DFT results

We ran r2SCAN on a Ga atom (bonded to 4 O; to 5 O without the defect; 2.86 Å from the defect) at interstitial H (charge -1; as H on metal; nearest metals Ga at 1.5 Å, Ga at 2.6 Å, Ga at 2.9 Å, In at 2.9 Å and Ga at 3.0 Å) in amorphous In-Ga oxide (In:Ga = 1:1) (remark: such values missed their lab check; a learned potential made the glass; usually not the lowest form at this charge; includes a lasting rearrangement of the glass) and found that its ⁷¹Ga C_Q is 14.3 MHz and its quadrupole asymmetry parameter η is 0.79. When the band of the symmetric Ir-Si stretch of SiH bonded to three Ir (mixed with the bend of IrH bonded to 9 Ir and Si; 2 modes per cell) at the reacting site after the step SiH2Cl* → SiH2* + Cl* (earlier: SiH2Cl2 dissociates at its bond to Cl) on bare Ir(111) surface (computational cell 1.0 nm² in area) is calculated with r²SCAN+rVV10 (remark: one H had left the Si atom beforehand, which the equation doesn't show; the product may have lower forms), the mean bond length ⟨r⟩ of the stretching bonds is 2.316 angstrom, the Cartesian spring constant between the bonded atoms along the internuclear axis is 9.7 eV/Å² and the relative weight of the specified vibration in the band is 50 %. When RhCl(CO)₂* dissociation into RhCl(CO)* and CO* on Al-precovered Rh(111) (11.9 Al/nm²) (slab area 1.01 × 10⁻¹⁴ cm² per cell) is calculated with optB88-vdW//rev-vdW-DF2 (remark: the same calculation in rev-vdW-DF2 missed its lab check on clean surfaces' barriers; a bond is so stretched that an adsorbate may be little more than its pieces; an adsorbed state may be short-lived; it may split as it lands; the search may have missed a lower arrangement of the layer), the forward barrier Ea,fwd, referenced to the adsorbed reactant is 0.69 eV. When a surface Co atom (bonded to 9 Co, and to N of the adsorbate; 0.2 Å above the adsorbate-free surface's top heavy atom) beside intact adsorbed NH3 on pristine Co(0001) (at a coverage of 1.19/nm²) is calculated with r²SCAN+rVV10, the Co-Co bond length (min) is 2.49 angstrom, the largest bonded Co–Co distance is 2.52 angstrom and the Co–N bond length to the adsorbate is 2.09 angstrom. When Ga on P's site in zinc-blende GaP [F-43m] (charge 0, spin 1, about C3v symmetry, nucleus: P with 4 Ga at 2.36 Å, 7.72 Å from the atom with the most spin, mean of 6 alike) is calculated with HSE06 (remark: the ground state is unsure; the isotropic part lacks core polarization), the isotropic ³¹P hyperfine coupling constant is 8.57 MHz and the ³¹P dipolar HFC A_dip (A∥ = A_iso + 2A_dip) is 3.47 MHz. We ran HSE06 on a phosphorus dopant on a nitrogen site neighboring the fluorine interstitial in wurtzite GaN [#186] (total magnetic moment 0 μB for q = +1 and 1 μB for q = 0) (remark: one charge is never the lowest (negative U); from an extrapolated curve; such values missed their lab check) and found that its structural relaxation energy of the q = 0 state from the atomic positions of the q = +1 state is 2.15 eV. We ran harmonic transition-state theory on optB88-vdW//rev-vdW-DF2 on the reaction N2H4* → 2 NH2* on Ru(0001) precovered with 1.3 cod per nm² (1.59 nm² cell, cod: 1,5-cyclooctadiene) (remark: the same calculation in rev-vdW-DF2 missed its lab check on clean surfaces' barriers; any barrier to entering the layer is left out) and found that its log10 of the reactive sticking coefficient at 300 °C, neglecting site blocking by the layer is 0.0. We ran HSE06 on r²SCAN geometries on an In atom (bonded to 6 O; 2.87 Å from the defect) at interstitial H (charge +1; as a hydroxyl; nearest metals Zn at 2.3 Å, In at 2.5 Å, In at 2.6 Å, In at 2.8 Å and In at 2.9 Å) in In-Zn-O in the amorphous phase (In:Zn at. ratio 1:2) (remark: such values missed their lab check, which had only other elements; a learned potential made the glass) and found that its indium-115 quadrupolar coupling C_Q is 222 MHz. When a silicon dopant on a hafnium site in ZrHfO₄ [#7] (N↑ − N↓ equivalent to 0 μB at q = 0 and 1 μB at q = -1, higher-lying local minimum at q = 0) is calculated with DD-r²SCAN (remark: from an extrapolated curve; such values missed their lab check), the structural relaxation energy of the q = -1 state from the atomic positions of the q = 0 state is 1.93 eV and the Huang–Rhys factor S for relaxation in charge state -1 from the geometry of charge state 0 is 64. When a C atom (in C12H31MoN4; bonded to N and 3 C; one of 2 alike) of reacted Mo(NtBu)2(NMe2)2 (turned into C12H31MoN4 (with H from the slab, on O)) on amorphous Al2O3 with 7.2 OH per nm² (coverage 0.45 per nm²) is calculated with HSE06 ΔSCF on r²SCAN+rVV10 geometries (remark: its lab check passed, but had no case like this; one small patch, and a learned potential made the glass; the surface is metastable, as it has a lower form; other products may be lower), the C 1s BE (vs. E_vac of the adsorbate-free surface, one-point calibration to experiment) is 291.62 eV. We ran PBE0-D3(BJ)/SMD//B3LYP-D4 on aqueous-phase Hf–O bond scission in the cluster model Hf(OH)₃–OAl(OH)₂(H₂O) of doped or mixed HfO₂, etchant HF₂⁻ (pathway with the entering group first bound to the metal, at 1 M etchant with 3 more explicit waters) (remark: this method missed its lab check; includes the metal's uptake of water; the metal may hold too few waters; forms with a further bridge, which can be much lower, were left out) and found that its relative Gibbs energy of the pre-reactive complex (25 °C, separated reactants as zero) is -66.0 kJ mol⁻¹, its Gibbs free energy of the first transition state (Hf-F bond formation) relative to the separated reactants at 25 °C is -25.1 kJ mol⁻¹ and its Gibbs free energy of TS2 (Hf–F bond formation) relative to the separated reactants at 25 °C is -58.5 kJ mol⁻¹. When an ordered monolayer of the amine C12H27N (R-NH2 → RNH2*, R = dodecyl) on bare CoSi2(111), ending in a Si-Co-Si trilayer (3.28 molecules per nm², 2 per cell) is calculated with rev-vdW-DF2 (remark: this kind of calculation missed its lab check; such changes were mostly too negative), the ΔΦ is -2.77 eV. We ran RPBE//r²SCAN+rVV10 on the reaction Si-H* + Zr(NMe2)4 → Si-Zr(NMe2)3* + HNMe2 (ligand exchange on a hydrogen-ended surface) on Si(111) with a monolayer of hydrogen (one H bound to each top Si) (simulation box cross-sectional area: 1.15 nm2) (remark: not checked against measurements) and found that its adsorption energy prior to reaction (negative values indicate binding) is 0.53 eV, its E_rxn (non-interacting reactants to non-interacting products) is 0.68 eV, its ΔE_rxn from separated reactants to products still adsorbed on the surface is 1.17 eV and its gaseous product desorption energy is -0.49 eV. When gaseous VH(OEt)3⁻ (triplet, anion of: triethoxohydridovanadium) is calculated with ωB97X-D3(BJ), the zero-point energy is 5.861 eV. We ran HSE06 on r²SCAN geometries on β-Ga2O3 (C2/m) with Ta on 4.17% of the Ga sites (1.6×10²¹ cm⁻³) (periodic array of neutral dopants, site beside 6 O, at the undoped r2SCAN lattice, site symmetry m, no spin-orbit coupling) (remark: not checked against measurements) and found that its Fermi level relative to the conduction band minimum of the undoped host at the same electron concentration with a jellium background is 1.434 eV. When an In atom (neighbours O at 2.08, 2.09, 2.10, 2.14 and 2.20 Å; nearest metal In at 3.16 Å; 4.67 Å from the defect) at an O vacancy (charge +1; the missing O was bonded to 2 In and 1 Ga; nearest metals Ga at 1.7 Å, In at 2.3 Å, In at 2.4 Å, In at 3.1 Å and Ga at 3.5 Å) in In-Ga-O in the amorphous phase (In:Ga at. ratio 3:1) is calculated with LAK on r²SCAN geometries (remark: not checked against measurements; a learned potential made the glass; the isotropic part lacks core polarization; this form is never the stable one in HSE06), the A_iso(¹¹⁵In) is 42.8 MHz, the smallest-magnitude principal value of the ¹¹⁵In hyperfine tensor is 40.4 MHz, the ¹¹⁵In A-tensor principal value (middle by absolute value) is 40.9 MHz and the largest-magnitude principal value of the ¹¹⁵In hyperfine tensor is 47.2 MHz. When an O atom (bonded to 3 Ga; 3.28 Å from the defect) at an O vacancy (charge +2; the missing O was bonded to 3 Ga; nearest metals Ga at 1.8 Å, Ga at 2.5 Å, Ga at 2.5 Å, Ga at 2.5 Å and Ga at 3.1 Å) in Ga₂O₃ with an amorphous structure is calculated with r2SCAN (remark: not checked against measurements; a learned potential made the glass; includes a lasting rearrangement of the glass; without the cell's charged background, about 0.2 eV higher per unit of positive charge; with the core hole its sign may differ), the initial-state O 1s core-level binding energy shift relative to the O average in the defect-free film is 0.10 eV and the initial-state ΔBE(O 1s) vs. the same atom without the defect is 0.41 eV. We ran optB88-vdW//rev-vdW-DF2 on the reaction MoO2(acac)2* → MoO2(CH3C(O)CHC(CH2)O)(acac)* + H* on Mo(321) precovered with 5.4 CO per nm² (1.67 nm² cell, acac: acetylacetonate) (remark: the same calculation in rev-vdW-DF2 missed its lab check on clean surfaces' barriers; the surface itself rearranges; the layer rearranges into a higher form than its reference, and a lower one may exist) and found that its forward barrier Ea,fwd, referenced to the adsorbed reactant is 0.98 eV and its energy of the activated complex relative to the reactant in the gas phase is -4.07 eV. When a shorted capacitor of polar (Pca21) Hf0.5Zr0.5O2 (001) between Mo(110) electrodes (8 cation planes thick, ordered alloy, bcc Mo strained to fit the film, abrupt single-domain model, polarization counted from cubic fluorite, with Ta in place of the metal of the electrode's first plane at its top interface, polarized away from the top interface, at the interface that the polarization points away from) is calculated with r²SCAN+rVV10 (remark: not checked against measurements), the interface distance d from the film's terminal cations to the electrode's first atomic layer is 2.85 angstrom, the interface-plane rumpling on the electrode side is 0.29 angstrom, the Bader charge per unit area of the electrode half nearer the interface is 4.63 e/nm², the mean Bader charge on the outermost oxygen atoms of the film is -1.35 e and the Δz_max of the film's O beyond its outermost cations is 1.49 angstrom. We ran r²SCAN + dilute-defect thermodynamics with r²SCAN vibrations on interstitial Ti in Al3Ti [I4/mmm] (Ti-Al dumbbell on Al's site, oriented about ⟨001⟩, D022 structure) (remark: not checked against measurements; uses lower magnetic states in which it wasn't relaxed) and found that its log10 ceq (per lattice site) at 400 °C, stoichiometric composition is -34.2, its log10 ceq (per lattice site) at 400 °C, Al-rich by 0.2 at.% is -39.6 and its log10 ceq (per lattice site) at 400 °C, Ti-rich by 0.2 at.% is -28.9. We ran r2SCAN on the Σ7(321)[1̄11] symmetric tilt GB of CsCl-type NiAl with Mn replacing Ni (1.09 at/nm² of solute) (remark: not checked against measurements) and found that its E_seg at the most stable site vs. the same site type in bulk NiAl (negative if bound) is -0.56 eV. When an O atom (neighbours Ga at 1.84 Å (which has 4 O), Zn at 2.02 Å (4 O), In at 2.03 Å (4 O); 3.01 Å from the defect) at an O vacancy (charge 0; the missing O was bonded to 1 In and 2 Zn; nearest metals Zn at 1.7 Å, Zn at 1.7 Å, In at 2.5 Å, Ga at 3.6 Å and Zn at 3.6 Å) in a-InGaZnO₄ model prepared by cooling at 270 K/ps is calculated with r²SCAN with a full core hole (remark: such values missed their lab check; a learned potential made the glass), the ΔE_onset (O K-edge XAS, relative to the same atom without the defect) is -0.84 eV and the centre-of-gravity shift of the O K-edge absorption spectrum with respect to the same atom in the defect-free cell is -0.07 eV. We ran r²SCAN+rVV10 on a Mo atom (in ClMo; bonded to Cl, and to 3 Ta of the surface) of reacted MoO2Cl2 (split into ClMo (on Ta), 2 × O (on Ta) and Cl (on Ta)) on bare θ-TaN(0001), ending in Ta (at a coverage of 1.12/nm²) (remark: the surface is metastable, as it has a lower form; other products may be lower) and found that its r(Mo-Cl) is 2.58 angstrom, its shortest adsorbate–surface Mo–Ta distance is 2.50 angstrom, its maximum Mo–Ta bond distance to the substrate is 2.71 angstrom and its z coordinate relative to the highest non-hydrogen atom of the slab without adsorbate is 1.9 angstrom. We ran transition-state theory with Eckart tunneling on PW6B95-D3(BJ)//ωB97X-D3(BJ) on the gas-phase protolysis Ta((CH3)3CN)(N(CH3)2)3 + N2H4 → Ta((CH3)3CN)(N(CH3)2)2(NH2NH) + HN(CH3)2 (remark: the same calculation in ωB97M-V missed its lab check on rates) and found that its log10 k_HPL at 100 °C (k in cm³/molecule/s) is -17.0, its log10 k_HPL at 200 °C (k in cm³/molecule/s) is -16.6, its log10 k_HPL at 300 °C (k in cm³/molecule/s) is -16.4 and its log10 k_HPL at 400 °C (k in cm³/molecule/s) is -16.1. We ran HSE06 on an O vacancy in amorphous SnO2 (remark: a learned potential made the glass; probably too shallow; leaves out levels buried in the valence band; some of its traps are shallow in r2SCAN, and may ionise in a larger cell) and found that its standard deviation over sites of the occupied Kohn-Sham defect level, charge 0 is 0.39 eV. When La_Ni substitutional defect in amorphous Ni₅₀Zr₅₀ (mean value over the sites sampled) is calculated with PBEsol on r²SCAN geometries (remark: the same calculation in r2SCAN missed its lab check; a learned potential made the glass; only 1 site gave a value; sites were chosen for an easy hop of the host's atom), the vacancy-assisted diffusion activation energy measured from the Ni self-diffusion value (difference of migration barriers, less the binding to the vacancy) is -0.52 eV. We ran PBEsol on an ordered alloy with Si on 1 of 8 In sites in InP [F-43m] (neutral In7SiP8 cell of symmetry F-43m, in shear on (111) along [11-2], other stresses relaxed) (remark: not checked against measurements; earlier instabilities weren't tested) and found that its τ_ideal (true shear stress, first peak) is 2.90 GPa, its shear strain (engineering) at peak stress is 31.5 % and its ideal shear strength change (τ_alloy − τ_host)/τ_host is -27.1 %. When perovskite SrTiO3 with 6 Ba for Sr and 6 Hf for Ti in 8 formula units (one quasi-random cell, stress-free, space group Cm) is calculated with r²SCAN+rVV10 (remark: not checked against measurements), the oxygen character of the valence-band-edge states is 0.99, the fractional contribution of titanium to the conduction band edge is 0.74, the fractional contribution of hafnium to the conduction band edge is 0.14 and the fractional contribution of oxygen to the conduction band edge is 0.10. When an ordered monolayer of the thiol C11H25NS (R-SH → RS* + H*, R = 11-aminoundecyl, H* on a surface anion) on bare (101̄0)-oriented AlN surface (2.59 molecules per square nanometre, with 2 in the computational cell) is calculated with rev-vdW-DF2 (remark: not checked against measurements), the average reaction energy per adsorbate (uncoated surface and gas as reference, negative = favourable) is -3.92 eV and the reaction energy per unit area relative to the uncoated surface and gas-phase molecules (negative = favorable) is -10.2 eV/nm². When a freestanding ZrO₂ membrane with (001) faces and 6 cation layers, derived from the monoclinic P21/c polymorph ((2×1) surface supercell, unpassivated, 1 Al_Zr + 1 F_O per 54 Å², dopants in the subsurface (second) cation layer) is calculated with r²SCAN on r²SCAN+rVV10 geometries (remark: not checked against measurements), the doping energy per Al atom with corundum Al2O3 and HF as reservoirs, forming monoclinic ZrO₂ and H₂O is -0.424 eV per Al and the doping-induced shift of the dopant-side vacuum level relative to the far-side vacuum level is -0.04 eV. When the reaction AlH(CH3)2* → AlH(CH3)* + CH3* on Al-terminated Al3Ta(110) precovered with 8.6 CH3 per nm² (1.4 nm² cell) is calculated with rev-vdW-DF2 (remark: this method missed its lab check on clean surfaces' barriers; an adsorbed state may be short-lived; the layer has a lower arrangement that the search missed; the surface itself rearranges; the layer rearranges into a higher form than its reference, and a lower one may exist; only an estimate, as no saddle converged; a reactant or product has no intact minimum), the forward barrier Ea,fwd, referenced to the adsorbed reactant is 0.57 eV. When an O vacancy near the interface of orthorhombic HfO2(100) on amorphous Al2O3 (3.9 Å into the amorphous Al2O3 from interface 2, at a site bonded to 3 Al) is calculated with HSE06 (remark: one site in one model; a nearby site is lower; a lower state of another sort isn't counted; includes a wider rearrangement of the stack; not converged with the cell's size; a lower structure may be missing; this method missed its lab check), the U_eff = E(q+1) + E(q−1) − 2E(q) at q = +1 is -1.26 eV.